Simulation summary

1. C₃H₁₆F₇N (space group P6₃, No. 173): r²SCAN+rVV10 energy separation between the two highest valence bands 0.00 eV